Q: What does r²SCAN+rVV10 give for a film of cubic Nb3Sn(110) on cubic BP(110) (remark: this method failed a lab check: work of separation)?
A: The ideal work of separation (W_sep) is 4.33 J/m².

Task: estimate the r²SCAN+rVV10 with HSE06 band edges result for tetragonal WSi2(101) on orthorhombic BaPdS2(110) (remark: this method failed a lab check: a barrier's change between two metals on one substrate).
Answer: electron Schottky barrier 0.28 eV and hole Schottky barrier 0.92 eV

Task: estimate the r²SCAN with HSE06 band edges result for the MoN/CdS(0001) interface (remark: this method failed a lab check: a barrier's change between two contacts on one III–V crystal; this method failed a lab check: a barrier's change between two nitrides or other such compounds on Si or Ge).
Answer: electron Schottky barrier 0.22 eV and hole Schottky barrier 1.95 eV

Q: What does DFT-HSE06 give for Pt impurity at the Zr site of the ZrB2(0001)/GaN(0001) heterointerface (2.85×10¹⁴ atoms/cm²) (remark: the cell has a built-in field; a lone dopant may differ; an idealized interface; the same calculation in r2SCAN failed its lab check on Si and Ge)?
A: The Φ_Bn is 1.04 eV and the SBH for holes is 2.16 eV.

Task: estimate the DFT-HSE06 result for substitutional Mo on the Ni site at the NiSi2(111)/Si(111) interface, type B orientation (1.95×10¹⁴ atoms/cm²) (remark: another sort of site lies lower; a nearly equal site gives another shift; a lone dopant may differ; an idealized interface; the same calculation in r2SCAN failed its lab check).
Answer: energy difference ΔE (Ni site in the 2nd NiSi2 atomic plane minus main interfacial site) -0.01 eV, E_rel (replacing Si, NiSi2 atomic layer 3, ref. main interface site) -0.85 eV and energy difference ΔE (Ni site in the bulk-like region of NiSi2 minus main interfacial site) -0.87 eV

Q: What does r²SCAN+rVV10 with HSE06 band edges give for tetragonal Sn(110) on orthorhombic SrN6(011) (remark: this method failed a lab check: a barrier's change between two metals on one substrate)?
A: The electron Schottky barrier is 2.22 eV and the hole Schottky barrier is 2.69 eV.

Task: estimate the r²SCAN+rVV10 with HSE06 band edges result for a PtSSe/MoTe2 heterobilayer.
Answer: ΔE_c (PtSSe relative to MoTe2) -0.123 eV

Task: estimate the r²SCAN+rVV10 with HSE06 band edges result for a cubic Rb2O(110)/pyrite-type PtAs2(110) stack.
Answer: ΔE_v (Rb2O relative to PtAs2) -0.81 eV and ΔE_c (Rb2O relative to PtAs2) 1.22 eV

Q: What does r²SCAN with HSE06's opening give for the amorphous SiO2/largely crystalline HfO2 stack with an Ce–Sn oxide layer, 50% Ce and 50% Sn (remark: a learned potential made the glass)?
A: The computed slab bandgap is 2.601 eV.

Q: What does DFT-r2SCAN give for Cd in place of Al or Ga at the interface of AlAs on GaAs(001) (1.56×10¹⁴ per cm²)?
A: The energy difference ΔE (Ga site in the bulk-like region of GaAs minus main interfacial site) is -0.03 eV, the energy on the Ga site in the eighth atomic layer of GaAs relative to the main interface site is -0.03 eV, the energy on the Ga site in the fourth atomic layer of GaAs relative to the main interface site is 0.00 eV, the energy difference ΔE (Ga site in the 2nd GaAs atomic plane minus main interfacial site) is 0.00 eV, the relative energy E_rel at the aluminum site in the 1st atomic plane of AlAs (main interface site taken as zero) is 0.00 eV and the energy difference ΔE (Al site in the bulk-like region of AlAs minus main interfacial site) is 0.07 eV.

Q: What does r²SCAN+rVV10 with HSE06 band edges give for orthorhombic SrSn(010) on cubic Sc2O3(110) (remark: this method failed a lab check: a barrier's change between two metals on one substrate)?
A: The electron Schottky barrier is 1.06 eV and the hole Schottky barrier is 4.62 eV.

Task: estimate the r²SCAN+rVV10 result for a film of cubic TmMg(110) on D03 LaMg3(110).
Answer: ideal work of separation (W_sep) 2.15 J/m², d_min (film–substrate) 3.18 Å and contact potential 0.26 eV

Task: estimate the r²SCAN+rVV10 result for a film of rhombohedral LaAlO3(01-12) on CdSb-type ZnAs(100).
Answer: d_min (film–substrate) 1.92 Å

Q: What does r²SCAN with HSE06 band edges give for the VPd2/AlN(000-1) interface (remark: this method failed its lab check)?
A: The electron Schottky barrier is 2.70 eV and the hole Schottky barrier is 2.91 eV.

Q: What does a dielectric-dependent hybrid + SOC give for LaAl0.5Sc0.5O3/KNbO3 on NaTa0.75Nb0.25O3(001)?
A: The ΔE_v (LaAl0.5Sc0.5O3 relative to KNbO3) is -0.001 eV, the computed energy gap of LaAl0.5Sc0.5O3 is 6.534 eV and the computed energy gap of KNbO3 is 2.997 eV.

Task: estimate the HSE06 with r²SCAN's spin-orbit shift result for a ZrS3/WSi2N4 heterobilayer.
Answer: computed energy gap of WSi2N4 2.730 eV and computed energy gap of ZrS3 2.013 eV

Task: estimate the r²SCAN+rVV10 result for P4/nmm ZrSiS(001) on I41/amd TiO2(112) (remark: this method failed a lab check: work of separation).
Answer: ideal work of separation (W_sep) 0.24 J/m²

Task: estimate the r²SCAN+rVV10 result for a film of tetragonal MoSi2(001) on tetragonal Ta2B(001).
Answer: ideal work of separation (W_sep) 4.42 J/m², d_min (film–substrate) 2.43 Å and contact potential -0.43 eV

Task: estimate the r²SCAN+rVV10 result for FeSi-type CoSi(110) with a NiAl(110) overlayer.
Answer: separation work 2.97 J/m², effective work of adhesion min(W_sep, 2γ_metal) 2.97 J/m², contact angle 61 deg and interface spacing 1.56 Å

Task: estimate the r²SCAN+rVV10 result for B-type pentoxide-type Ta2O5(110) with a Sn(100) overlayer (remark: this method failed a lab check: a work of adhesion's change between two substrates).
Answer: separation work 0.63 J/m², effective work of adhesion min(W_sep, 2γ_metal) 0.63 J/m² and contact angle 87 deg

Task: estimate the r²SCAN+rVV10 result for Nb-terminated aluminium diboride-type NbB2(0001) with an Au(111) overlayer.
Answer: separation work 4.00 J/m², effective work of adhesion min(W_sep, 2γ_metal) 2.45 J/m², contact angle 0 deg and interface spacing 2.21 Å

Task: estimate the r²SCAN+rVV10 with HSE06 band edges result for monoclinic CuAl(11-2) on rhombohedral RbSmSe2(10-14) (remark: this method failed a lab check: a barrier's change between two metals on one substrate; 4f levels left out).
Answer: electron Schottky barrier 0.79 eV and hole Schottky barrier 1.72 eV

Q: What does r²SCAN+rVV10 with HSE06 band edges give for orthorhombic Nb2C(011) on cubic ScF3(100) (remark: this method failed a lab check: a barrier's change between two metals on one substrate)?
A: The electron Schottky barrier is 1.87 eV and the hole Schottky barrier is 6.92 eV.

Q: What does DFT-HSE06 give for gallium replacing germanium at the interface between NiGe(212) and Ge(001) (1.55×10¹⁴ atoms/cm²) (remark: the contact is strongly strained; an idealized interface; the same calculation in r2SCAN failed its lab check)?
A: The segregation energy from bulk Ge is -0.71 eV, the energy to transfer the dopant from the NiGe interior to the interface is -0.15 eV and the site energy inside NiGe with respect to that inside Ge is -0.56 eV.

Task: estimate the r²SCAN with HSE06 band edges result for the Y5Ge3/AlN(0001) interface (remark: this method failed its lab check).
Answer: electron Schottky barrier 1.76 eV and hole Schottky barrier 3.85 eV

Task: estimate the r²SCAN+rVV10 with HSE06 band edges result for Pm-3n Nb3Te(110) on Cmc21 Gd3GaO6(110) (remark: this method failed a lab check: a barrier's change between two metals on one substrate; 4f levels left out).
Answer: electron Schottky barrier 1.29 eV and hole Schottky barrier 4.03 eV

Q: What does r²SCAN+rVV10 with HSE06 band edges give for ZrO2(110) (polar orthorhombic hafnia type) with a Ti(0001) overlayer?
A: The electron Schottky barrier is 1.05 eV.

Q: What does r²SCAN with HSE06 band edges give for the NbB/In2AsP(001) interface (remark: this method failed its lab check)?
A: The electron Schottky barrier is 0.01 eV and the hole Schottky barrier is 0.74 eV.

Q: What does r²SCAN+rVV10 give for R-3m Sb(0001) on Pnnm PtO2(110)?
A: The d_min (film–substrate) is 2.01 Å and the interface dipole is -2.65 eV.

Task: estimate the DFT-r2SCAN result for NbGe2 on GaN(10-10).
Answer: γ_int 1.79 J/m²

Task: estimate the HSE06 with r²SCAN's spin-orbit shift result for a Mo0.25W0.75S2/In2Se3-oct heterobilayer.
Answer: computed energy gap of In2Se3-oct 1.504 eV and computed energy gap of Mo0.25W0.75S2 2.048 eV

Task: estimate the r²SCAN with HSE06 band edges result for the TiS/AlGaN2(0001) interface (remark: this method failed its lab check).
Answer: electron Schottky barrier 0.89 eV and hole Schottky barrier 3.29 eV